Formula & Space group & Theory & Calculated smallest direct band-gap energy Eg,dir [eV] & Calculated energy gap including spin-orbit interaction [eV] & Calculated smallest direct gap including spin–orbit coupling (SOC) [eV] \\
\hline
C8H4Cl2S8 & C2/m, #12 & HSE06 & 0.23 & 0.10 & 0.23 \\